DFT results

| formula | symmetry | case | functional | result | experimental value |
|---|---|---|---|---|---|
| La2ThI2Br5 | No. 139 | - | r2SCAN+U | calculated band gap 0.00 eV | - |
| FeMoBr6 | No. 162 | - | r2SCAN+U | volume 31.8 Å³/atom | - |
| β-niobium oxynitride | - | - | r2SCAN+rVV10 | formation energy -2.05 eV/atom | - |
| sodium tetrafluoroferrate | No. 147 | - | r2SCAN meta-GGA | density 3.31 g/cm³; cohesive energy 4.27 eV/atom | NaFeF4 (NaNbO2F2 type, P21/c): density 3.28 g/cm³ (single crystal, measured density) |
| CsAlTeS | No. 2 | - | HSEsol | calculated least direct gap 3.68 eV; density 3.65 g/cm³; energy above competing phases 12 meV/atom | - |
| Cu3Zn2V2O10 | P-3m1 | - | r2SCAN meta-GGA | largest atomic moment 0.60 μB; magnetisation 0.00 T; lead of parallel spins over the best other order -19.6 meV per magnetic atom | - |
| Na3Mn2GeP | No. 99 | - | DFT (PBE) | volume 19.5 Å³/atom | - |
| Mn2Ni4InSn | No. 123 | - | r2SCAN meta-GGA | calculated band gap 0.00 eV | - |
| WCr2RuRh6 | No. 38 | - | r2SCAN meta-GGA | largest atomic moment 2.62 μB; magnetisation 0.00 T; size of the spin polarisation at Fermi level 0.0 %; lead of parallel spins over the best other order -143.9 meV per magnetic atom | - |
| Li4AsI | I41/amd | no spin | r2SCAN meta-GGA | calculated band gap 2.21 eV | - |
| RuSF3 | No. 9 | - | r2SCAN meta-GGA | net magnetic moment 0.00 μB/atom | - |
| NaYSiSe4 | P21 | - | r2SCAN+rVV10 | formation energy -1.34 eV/atom | - |